Task: estimate the r2SCAN result for orthorhombic Ta4MoSi3 [Cmmm, no. 65] (pressurized to 2 GPa).
Answer: N(E) within ~0.2 eV of EF 0.531 states/eV per atom

Task: estimate the PBEsol result for rhombohedral Ba2LaTaO6 [R-3, no. 148] (-1% (11-20) biaxial strain).
Answer: mean atomic volume 15.7 Å3/atom

Q: What does r²SCAN+rVV10 give for Sc2Si4O11 [P-1] (at 3 GPa) (remark: doubtful)?
A: The directionally averaged hole effective mass (harmonic mean) is 5.561 m_e.

Q: What does PBEsol give for cubic MgMnIrPt [F-43m, no. 216] (remark: not the ground state)?
A: The lowest zone-centre optic mode frequency (negative when imaginary) is 131.8 1/cm.